crystal & functional & remark & E$_{f}$ (vs. Ru(s), CH$_{4}$(g), H$_{2}$O(g), H$_{2}$(g)) [eV] \\
\hline
RuO(CH$_{2}$CHCHCH$_{2}$)/Ru(0001) adsorption system & optB88-vdW//rev-vdW-DF2 & the same calculation in rev-vdW-DF2 missed its lab check & 3.34 \\